HISS run on Ge3Sn(001) surface (Cmcm), 8.3 Å layer with hydrogen surface passivation (remark: doubtful: this k-mesh is coarse for a metal) finished: electron affinity = 3.26 eV